DFT results

Q: What does HSE06 ΔSCF on r2SCAN+rVV10 geometries give for a surface Hf atom (bonded to 4 O, and to S of the adsorbate; 0.8 Å below the adsorbate-free surface's top heavy atom) beside reacted H2S (split into SH (on Hf) and H (on O)) on clean monoclinic HfO2(001) surface (coverage 0.95 per nm²) (remark: its lab check passed, but had no case like this; the surface is metastable, as it has a lower form; other products may be lower; less sure for a transition metal in a compound)?
A: The Hf 4f7/2 binding energy shift relative to the substrate peak is -0.23 eV.

Task: estimate the HSE06 ΔSCF on r2SCAN+rVV10 geometries result for a Hf atom (bonded to 4 Cl, and to 3 O of the surface) of intact adsorbed HfCl4 on hydroxyl-covered (0001) face of alpha-Al2O3 bearing 15.3 bridged OH groups per square nanometre (coverage 0.73 per nm²) (remark: not checked against measurements; less sure for a transition metal in a compound).
Answer: shift in Hf 4f7/2 core ionisation energy relative to hafnium attached to 4 Cl in HfCl4 gas -2.94 eV

Q: What does PBEsol ΔSCF on r2SCAN+rVV10 geometries give for a Hf atom (bonded to 4 I, and to 2 Ru and 2 Al of the surface) of intact adsorbed HfI4 on clean RuAl(110) slab (coverage 1.00 per nm²) (remark: not checked against measurements; partly dissociated, with a bond stretched by over 18%; less sure for a transition metal in a compound)?
A: The hafnium 4f7/2 core-electron binding energy shift (ΔCEBE) from Hf bonded to 4 I in gaseous HfI4, after addition of the work function of the surface without adsorbate is -2.88 eV.

Task: estimate the r2SCAN ΔSCF on r2SCAN+rVV10 geometries result for a Hf atom (in Cl3Hf; bonded to 3 Cl, and to 2 O of the surface) of reacted HfCl4 (split into Cl3Hf (on Mo and O) and Cl (on Mo)) on O(2×1)/Mo(110) with threefold-hollow adsorption at θ_O = 0.5 (coverage 0.89 per nm²) (remark: not checked against measurements; other products may be lower; less sure for a transition metal in a compound).
Answer: hafnium 4f7/2 core-electron binding energy shift (ΔCEBE) from Hf bonded to 4 Cl in gaseous HfCl4, after addition of the work function of the surface without adsorbate -2.70 eV, initial-state Hf 4f7/2 binding energy shift (vs. Hf bound to 4 Cl in gaseous HfCl4, work function of the adsorbate-free surface added) -0.07 eV and screening contribution ΔE_scr to the Hf 4f7/2 XPS shift from Hf with 4 Cl nearest neighbours in HfCl4 vapour, after adding the surface's pre-adsorption work function -2.63 eV

Q: What does PBEsol ΔSCF on r2SCAN+rVV10 geometries give for a Hf atom (in Cl3Hf; bonded to 3 Cl, and to 4 N of the surface) of the adsorbed product of the step N-H* + HfCl4 → N-HfCl3* + HCl on β-Si3N4(0001) surface with 6.0 NH2 and 6.0 NH groups per nm² (coverage 0.67 per nm²) (remark: not checked against measurements; the product may have lower forms; less sure, as electrons probably drifted into a level that the hole pulls down; less sure for a transition metal in a compound)?
A: The shift in Hf 4f7/2 core ionisation energy relative to hafnium attached to 4 Cl in HfCl4 gas is -3.93 eV.

Q: What does r2SCAN ΔSCF on r2SCAN+rVV10 geometries give for a Hf atom (in C10H26HfN3; bonded to 3 N, and to 2 O of the surface) of the adsorbed product of the step O-Hf(NEt2)3* → O-Hf(NHEt)(NEt2)2* + CH2=CH2 (earlier: Hf(NEt2)4 binds at O-H and loses NEt2 as HNEt2) on α-cristobalite SiO2(101) slab with single (Q3) silanols at a coverage of 4.9 nm⁻² (coverage 0.61 per nm²) (remark: not checked against measurements; the product may have lower forms; less sure for a transition metal in a compound)?
A: The core-level Hf 4f7/2 binding-energy shift (relative to Hf bonded to 4 N in gaseous Hf(NEt2)4) is 0.87 eV, the initial-state part of the Hf 4f7/2 shift (relative to Hf bonded to 4 N in gaseous Hf(NEt2)4) is 1.21 eV and the final-state (screening) part of the Hf 4f7/2 shift (relative to Hf bonded to 4 N in gaseous Hf(NEt2)4) is -0.34 eV.

Q: What does PBEsol ΔSCF on r2SCAN+rVV10 geometries give for a Hf atom (in C6H18HfN3; bonded to 3 N, and to 4 O of the surface) of the adsorbed product of the step O-H* + Hf(NMe2)4 → O-Hf(NMe2)3* + HNMe2 on hydroxylated β-Ga2O3(010), with 5.8 terminal OH and 5.8 bridging OH per nm² (coverage 0.73 per nm²) (remark: not checked against measurements; the product may have lower forms; less sure for a transition metal in a compound)?
A: The Hf 4f7/2 binding energy shift relative to Hf bonded to 4 N in gas-phase Hf(NMe2)4 is 0.18 eV.

Q: What does r2SCAN ΔSCF on r2SCAN+rVV10 geometries give for a Hf atom (in Cl2HHfO; bonded to O and 2 Cl, and to 3 O of the surface) of the adsorbed product of the step O-HfCl3* + H2O → O-HfCl2(OH)* + HCl (earlier: HfCl4 binds at O-H and loses Cl as HCl) on amorphous Ta2O5 bearing 4.7 OH groups per square nanometer (coverage 0.79 per nm²) (remark: not checked against measurements; one small patch, and a learned potential made the glass; the surface is metastable, as it has a lower form; the product may have lower forms; less sure for a transition metal in a compound)?
A: The shift in Hf 4f7/2 core ionisation energy relative to hafnium attached to 4 Cl in HfCl4 gas is -2.57 eV, the initial-state component of the Hf 4f7/2 binding energy shift with respect to Hf coordinated by 4 Cl atoms in gaseous HfCl4 is -1.59 eV and the screening term in ΔEB(Hf 4f7/2) relative to Hf bound to 4 Cl in HfCl4(g) is -0.98 eV.